Computed values

tetragonal Al<sub>4</sub>Mn<sub>5</sub>Ta (P4/mmm) by DFT-PBEsol -> magnetization M 0.73 μ_B/atom